DFT results

With HSE06, we obtain for H_i–N_O in sapphire (Al2O3) (charge +1, spin 1/2, about C1 symmetry, nucleus: H with 1 N at 1.03 Å, part of the defect, 1.03 Å from the atom with the most spin) a principal ¹H hyperfine value (smallest in size) of 5.44 MHz, a principal ¹H hyperfine value (middle in size) of -48.9 MHz and a principal ¹H hyperfine value (largest in size) of -84.2 MHz.

Calculations on H_i–V_B in hexagonal BN (at the measured lattice, charge -1, spin 1/2, about C2v symmetry, nucleus: H with 1 N at 1.02 Å, part of the defect, 1.87 Å from the atom with the most spin) with HSE06 yield a principal ¹H hyperfine value (smallest in size) of 5.87 MHz, a principal ¹H hyperfine value (middle in size) of 11.4 MHz and a principal ¹H hyperfine value (largest in size) of -14.9 MHz.

Calculations on H_i–N_O in tetragonal GeO2 (charge +1, spin 1/2, about Cs symmetry, nucleus: H with 1 O at 0.99 Å, part of the defect, 2.85 Å from the atom with the most spin) with HSE06 yield a principal ¹H hyperfine value (smallest in size) of -1.86 MHz, a principal ¹H hyperfine value (middle in size) of -2.20 MHz and a principal ¹H hyperfine value (largest in size) of 6.85 MHz.

With HSE06, we obtain for H_i–V_Si in sinoite (Si2N2O) (charge -2, spin 1/2, about C1 symmetry, nucleus: H with 1 O at 1.01 Å, part of the defect, 2.55 Å from the atom with the most spin) a principal ¹H hyperfine value (smallest in size) of -3.17 MHz, a principal ¹H hyperfine value (middle in size) of -4.18 MHz and a principal ¹H hyperfine value (largest in size) of 7.59 MHz.

Calculations on H_i–F_O in m-HfO2 (charge -1, spin 1/2, on the O site with 3 Hf at a mean 2.08 Å, about C1 symmetry, nucleus: H with 2 Hf at 2.00 to 2.05 Å, 1 F at 2.14 Å and 3 O at 2.20 to 2.25 Å, part of the defect, 3.11 Å from the atom with the most spin) with HSE06 (remark: this charge is never the stable one) yield a principal ¹H hyperfine value (smallest in size) of -1.06 MHz, a principal ¹H hyperfine value (middle in size) of -1.34 MHz and a principal ¹H hyperfine value (largest in size) of 1.61 MHz.

Calculations on H_i–Si_N in beta-Si3N4 (charge -1, spin 1/2, on the N site with 3 Si at a mean 1.74 Å, about C1 symmetry, nucleus: H with 1 Si at 1.57 Å, part of the defect, 1.57 Å from the atom with the most spin) with HSE06 (remark: this charge is never the stable one) yield a principal ¹H hyperfine value (smallest in size) of 343 MHz, a principal ¹H hyperfine value (middle in size) of 345 MHz and a principal ¹H hyperfine value (largest in size) of 348 MHz.

Calculations on H_i–V_Si in α-quartz SiO2 (space group P3_221) (charge -2, spin 1/2, about C1 symmetry, nucleus: H with 1 O at 1.07 Å, part of the defect, 2.52 Å from the atom with the most spin) with HSE06 yield a principal ¹H hyperfine value (smallest in size) of -3.63 MHz, a principal ¹H hyperfine value (middle in size) of -5.53 MHz and a principal ¹H hyperfine value (largest in size) of 9.79 MHz.

With HSE06, we obtain for H_i–N_O in anatase TiO2 (space group I4_1/amd) (charge +1, spin 1/2, about Cs symmetry, nucleus: H with 1 N at 1.03 Å, part of the defect, 1.03 Å from the atom with the most spin) (remark: this charge is never the stable one) a principal ¹H hyperfine value (smallest in size) of 0.67 MHz, a principal ¹H hyperfine value (middle in size) of -57.7 MHz and a principal ¹H hyperfine value (largest in size) of -98.9 MHz.

Calculations on H_i–V_O in HfSiO4 (space group I4_1/amd) (charge 0, spin 1/2, about Cs symmetry, nucleus: H with 1 Si at 1.47 Å and 1 Hf at 2.33 Å, part of the defect, 2.8 Å from the atom with the most spin) with HSE06 (remark: this charge is never the stable one) yield a principal ¹H hyperfine value (smallest in size) of 11.5 MHz, a principal ¹H hyperfine value (middle in size) of -35.7 MHz and a principal ¹H hyperfine value (largest in size) of -41.5 MHz.

Calculations on H_i–V_Ga in GaN (charge 0, spin 1, about Cs symmetry, nucleus: H with 1 N at 1.03 Å, part of the defect, 2.73 Å from the atom with the most spin) with HSE06 yield a principal ¹H hyperfine value (smallest in size) of 0.91 MHz, a principal ¹H hyperfine value (middle in size) of -2.68 MHz and a principal ¹H hyperfine value (largest in size) of 3.46 MHz.

Calculations on H_i–V_O in monoclinic ZrO2 (charge -2, spin 1/2, on the O site with 4 Zr at a mean 2.21 Å, about C1 symmetry, nucleus: H with 2 Zr at 1.98 to 2.07 Å and 1 O at 2.27 Å, part of the defect, 3.49 Å from the atom with the most spin) with HSE06 yield a principal ¹H hyperfine value (smallest in size) of 1.57 MHz, a principal ¹H hyperfine value (middle in size) of 2.63 MHz and a principal ¹H hyperfine value (largest in size) of 7.47 MHz.

With HSE06, we obtain for P on C's site next to interstitial H in 4H-SiC (space group P63mc) (4H polytype, charge +1, spin 1/2, on the hexagonal site of C, about Cs symmetry, nucleus: H with 1 P at 1.72 Å and 1 Si at 1.95 Å, part of the defect and with the most spin) (remark: this charge is never the stable one) a principal ¹H hyperfine value (smallest in size) of 793 MHz, a principal ¹H hyperfine value (middle in size) of 796 MHz and a principal ¹H hyperfine value (largest in size) of 801 MHz.